Simulation summary

[ωB97M-V//ωB97X-D3(BJ)] the gas-phase dissociation InMe3(SMe2)⁻ (in loosely held pieces) → InMe3⁻ + Me2S (remark: not checked against measurements; the ion is at best metastable; a dipole-bound anion wouldn't show in this basis): dissociation energy at 0 K = 0.25 eV
[r2SCAN+rVV10] a-HfO2 (6.7 OH/nm²), reaction [C2H5O]* + HfCp(NMe2)3 → NMe2* + [C2H5O]Hf(C5H5)(NMe2)2 (HfCp(NMe2)3 = (cyclopentadienyl)tris(dimethylamido)hafnium) at a full inhibitor layer of ethanol (bound by EtOH + OH* → C2H5O* + H2O; 5.9 per nm²), A = 1.19 nm² per cell (remark: not checked against measurements; one patch of a glass that a learned potential made): reaction energy (from the separated reactants to the separated products) = 0.58 eV
[PBEsol + Kubo-Greenwood] Al3 Ru2 (I4/mmm, tetragonal), randomly distributed Ru vacancies, 12.0 defects per 100 lattice sites, i.e. 30% of the Ru sublattice, static lattice, directionally averaged (remark: not checked against measurements): residual resistivity = 160 μΩ cm, residual resistivity per defect concentration = 13 μΩ cm per % of sites
[B3LYP-D4/C-PCM with no outer waters] [Hf(NO3)(OH)3(H2O)3](aq), capped octahedral, singlet, ligand bound by 1 O; ligand, in any protonation state: nitrate: O-H bond length of the most positive H = 0.972 Å, zero-point energy = 337.6 kJ/mol, coordination number of Hf = 7
[detailed balance with unit sticking on RPBE//rev-vdW-DF2] BH2F adsorbed on Rh(211) (remark: the same calculation in rev-vdW-DF2 missed its lab check on binding energies; some starts fell apart, so it may be short-lived): log10 of the desorption rate constant in s⁻¹ (200 °C) = -0.5, log10 of the desorption rate constant in s⁻¹ (300 °C) = 2.4, log10 of the desorption rate constant in s⁻¹ (400 °C) = 4.4
[RPBE] single Ru adatom on Si-substituted Co(0001) (Si in 1/4 of the top layer) (remark: not checked against measurements; the added element's arrangement is assumed): hopping diffusion barrier in the easiest direction = 0.404 eV
[r²SCAN] low-density amorphous structure of InGaZnO4 at 4.75 grams per cubic centimetre, In atom (neighbours O at 2.14, 2.14, 2.15, 2.19, 2.23 and 2.48 Å; nearest metal Ga at 3.09 Å; 3.83 Å from the defect) at an O vacancy holding one H (charge 0; as H on metal; the missing O was bonded to 2 Ga and 1 Zn; nearest metals Zn at 1.7 Å, Ga at 1.7 Å, Ga at 2.7 Å, Ga at 3.6 Å and In at 3.8 Å) (remark: a learned potential made the glass; it may ionize in a larger cell; this form is never the stable one in HSE06): net s spin on the atom (in its PAW sphere) = 0.006 electrons, net p spin on the atom (in its PAW sphere) = 0.002 electrons, net d spin on the atom (in its PAW sphere) = 0.001 electrons
[HSE06 + Boltzmann transport with a constant mean free path] Ga4 Nb5 (P6_3/mcm, hexagonal), crystal structure from r2SCAN (remark: the same calculation in r2SCAN missed its lab check; the mean Hall coefficient's sign depends on the scattering that is assumed): ordinary weak-field Hall coefficient at 295 K (negative if electron-like) (field along a) = 8.41 ×10⁻¹⁰ m³/C, ordinary weak-field Hall coefficient at 295 K (negative if electron-like) (field along c) = -14.2 ×10⁻¹⁰ m³/C, ordinary weak-field Hall coefficient at 295 K (negative if electron-like) (averaged over directions) = 0.877 ×10⁻¹⁰ m³/C
[a collision-limit estimate on CCSD(T)//PBE0-D3(BJ)] the gas-phase reaction AlCl2(OMe) → AlCl2 + OMe (remark: not checked against measurements): log10 of an upper bound on the high-pressure rate constant in s⁻¹ (200 °C) = -34.2, log10 of an upper bound on the high-pressure rate constant in s⁻¹ (300 °C) = -25.0, log10 of an upper bound on the high-pressure rate constant in s⁻¹ (400 °C) = -18.6
[r²SCAN] amorphous In-Ga-Zn oxide (In:Ga:Zn = 1:1:2), O atom (bonded to 1 In, 1 Ga and 1 Zn; 3.78 Å from the defect) at interstitial H (charge -1; as a hydroxyl; nearest metals Ga at 2.4 Å, In at 2.6 Å, Zn at 2.9 Å, Ga at 3.1 Å and Ga at 3.3 Å) (remark: not checked against measurements; a learned potential made the glass; metals trap two of the electrons, and in HSE06 such forms are almost never as stable as charge +1; includes a lasting rearrangement of the glass; without the cell's charged background, about 0.2 eV higher per unit of positive charge; with the core hole its sign may differ): initial-state O 1s binding-energy shift (relative to its element's mean in the defect-free film) = 0.06 eV, initial-state O 1s binding-energy shift (relative to the same atom without the defect) = 0.28 eV
[transition-state theory on r2SCAN+rVV10] bare TiN(100) surface, reaction [C4H9S]* + Ru(C6H6)(chd) → [C4H9S]Ru(C6H6)* + chd (Ru(C6H6)(chd) = (benzene)(1,3-cyclohexadiene)ruthenium) at a full inhibitor layer of butanethiol (bound by BuSH → C4H9S* + ½ H2; 5.6 per nm²), less one molecule per cell,, 1.78 nm² surface unit cell, gas-phase pressure of 10 Pa (remark: not checked against measurements; a higher saddle may lie on the way; from a constrained structure, not a true saddle; the reference layer relaxed to a lower form; with estimated vibrations): log10 of the net rate per site in s⁻¹, ignoring competing reactions (150 °C) = -42.4, log10 of the net rate per site in s⁻¹, ignoring competing reactions (250 °C) = -34.5, log10 of the net rate per site in s⁻¹, ignoring competing reactions (350 °C) = -29.1
[CCSD(T)//ωB97X-D3(BJ)] gas-phase dissociative electron attachment e⁻ + Ti(OMe) → Ti⁻ + OCH3 (remark: not checked against measurements; a ground state's spin is unsure): thermochemical threshold energy at 0 K = 3.99 eV
[DD-PBE0 on HSE06 geometries] wurtzite AlN (P63mc), N on Al's site, charge -2, spin 1, about Cs symmetry, nucleus: Al with 4 N at 1.86 to 1.93 Å, 2.41 Å from the atom with the most spin, mean of 2 alike (remark: the isotropic part lacks core polarization): isotropic ²⁷Al hyperfine coupling a = 25.6 MHz, axial ²⁷Al hyperfine coupling b (A∥ = a + 2b) = 2.27 MHz
[HSE06 on r2SCAN geometries] extra Co atom in porous organosilicate dielectric (SiCOH) with 2 CH3 : 3 Si, mean over the most stable site of each cell (remark: not checked against measurements; the glass is a bond-switching model; this method may prefer other sites): transition level above valence band (+1/0) = 4.51 eV, transition level above valence band (0/-1) = 5.62 eV
[LAK + Boltzmann transport with a constant mean free path] Sr2GeN2 (Cmce), r2SCAN structure, axes a < b < c (remark: not checked against measurements; its Fermi surface is small, so slight doping could change this greatly): transverse orbital magnetoresistance Δρ/ρ (averaged over three axes, with field times mean free path at 100 T nm) = 10 %, transverse orbital magnetoresistance Δρ/ρ (averaged over three axes, with field times mean free path at 1000 T nm) = 220 %, longitudinal orbital magnetoresistance Δρ/ρ (averaged over three axes, with field times mean free path at 100 T nm) = 6.1 %, longitudinal orbital magnetoresistance Δρ/ρ (averaged over three axes, with field times mean free path at 1000 T nm) = 41 %
[HSE06] anatase TiO2 (I4_1/amd, tetragonal), Ti-site Cr, most stable configuration of each charge state (remark: the supercell may bias an open shell's anisotropy; not checked against measurements): change in formation energy at a hydrostatic volume change of -1.5% (charge -1, Fermi level at the valence band top) = -8 meV, change in formation energy at -2% biaxial strain in the (001) plane (charge -1, Fermi level at the valence band top) = 189 meV, change in formation energy at -1% strain under uniaxial stress along [100] in the most favourable orientation (charge -1, Fermi level at the valence band top) = 40 meV
[LAK on r2SCAN geometries] amorphous oxide with a metal composition of In:Ga:Zn = 1:2:1, O atom (bonded to 2 In and 1 Ga; 3.89 Å from the defect) at interstitial H (charge -1; as a hydroxyl; nearest metals Zn at 2.3 Å, Zn at 2.4 Å, Ga at 2.5 Å, In at 2.7 Å and In at 3.0 Å) (remark: such values missed their lab check; a learned potential made the glass; metals trap two of the electrons, and in HSE06 such forms are almost never as stable as charge +1): quadrupole coupling C_Q of ¹⁷O = 3.70 MHz
[r²SCAN] polar orthorhombic (Pca21) Hf0.5Zr0.5O2 with Er on 6.25% of the cation sites and compensating vacancies on 1.56% of the O sites, stress-free, one quasi-random Hf15Zr15Er2O63 cell, uniform polarization reversal with oxygen crossing the cation planes, through Pbcm (remark: the same calculation in r2SCAN+rVV10 missed its lab check; real films switch at far lower fields): intrinsic coercive field from the path's steepest slope (forward) = 18.0 MV/cm, intrinsic coercive field from the path's steepest slope (backward) = 16.9 MV/cm
[LAK on r2SCAN geometries] amorphous In-Ga-Zn oxide (In:Ga:Zn = 4:2:3), Zn atom (bonded to 4 O; 3.43 Å from the defect) at interstitial H (charge -1; as a hydroxyl; nearest metals Zn at 2.7 Å, Ga at 2.7 Å, Zn at 2.7 Å, In at 2.8 Å and In at 3.0 Å) (remark: such values missed their lab check; a learned potential made the glass; metals trap two of the electrons, and in HSE06 such forms are almost never as stable as charge +1; includes a lasting rearrangement of the glass): quadrupole coupling C_Q of ⁶⁷Zn = 16.7 MHz
[PBEsol + Boltzmann transport with a constant relaxation time] Lu3Pt4 (R-3), r2SCAN structure (remark: the same calculation in r2SCAN missed its lab check on Hall coefficients for a constant mean free path; the mean Hall coefficient's sign depends on the scattering that is assumed): ordinary weak-field Hall coefficient at 295 K (negative if electron-like) (field along a) = -0.339 ×10⁻¹⁰ m³/C, ordinary weak-field Hall coefficient at 295 K (negative if electron-like) (field along c) = -2.47 ×10⁻¹⁰ m³/C, ordinary weak-field Hall coefficient at 295 K (negative if electron-like) (averaged over directions) = -1.05 ×10⁻¹⁰ m³/C
[RPBE//r2SCAN+rVV10] amorphous SiO2 surface with 4.1 fluorine atoms per square nanometer, etch step (*O)2SiF2 + CF3(g) → (*O)SiF2(CF3) + *O• (CF3• breaking the Si-O back bond, from the Si side), initial-state bond distances from one Si at the site: 1.56 and 1.58 Å to F, 1.60 and 1.61 Å to O, with the 1.61 Å bond breaking, surface cell of 1.45 nm² (remark: r2SCAN+rVV10 missed its lab check on barriers; a lower path may exist; one patch of a glass that a learned potential made; one site of one small amorphous model; semilocal DFT tends to lower or remove radicals' barriers; the surface is metastable, as it has a lower form): activation barrier (from the adsorbed state) = 2.73 eV, transition-state energy (relative to the separated reactants) = 2.87 eV, reverse barrier = -0.03 eV, overall barrier (largest rise from any state to a later one) = 2.90 eV
[HSE06] beta-Si3N4 (P63/m), C on N's site next to a vacancy of N, in its lowest form at each charge (remark: not checked against measurements): transition level above valence band (+2/0) = 1.10 eV, pressure coefficient of the transition level's height above the valence band (+2/0) = -26 meV/GPa, pressure coefficient of the transition level's depth below the conduction band (+2/0) = 40 meV/GPa
[BEEF-vdW on rescaled rev-vdW-DF2 geometries] single B-for-Ru substitution in the terminating Al/Ru plane of RuAl(110), optimized geometry has B off its nominal site (remark: the same calculation in rev-vdW-DF2 missed its lab check on pure metals): substitution energy (B taken from gaseous BH3 minus 3/2 H2, Ru returned to solid Ru) = 0.09 eV, segregation energy (from the like site 4.2 Å deep, negative if this site is favored) = -1.34 eV
[r2SCAN+rVV10//rev-vdW-DF2] Mo2N(001) slab (β phase, Mo/N termination) with CH4 adsorbed (remark: the same calculation in rev-vdW-DF2 missed its lab check): adsorption energy (negative if bound) = -0.29 eV